DFT results

barium thulium nickel oxide BaTm$_{2}$NiO$_{5}$ (space group Pnma) | r²SCAN with the gap of HSE06, with independent particles | film's extinction coefficient k at 193 nm 0.24 | film's refractive index n at 193 nm 2.39
barium zinc oxide BaZn$_{2}$O$_{3}$ (space group Immm), (011) slab | r2SCAN meta-GGA | surface energy 0.81 J/m2